C16H12MnN2O4 (P-1) / r2SCAN+rVV10 and HSE06 / frequency of the strongest IR mode 1551 1/cm / integrated IR intensity (strongest peak) 2606 km/mol / total infrared intensity 7356 km/mol / largest ωLO among the polar modes 3201 1/cm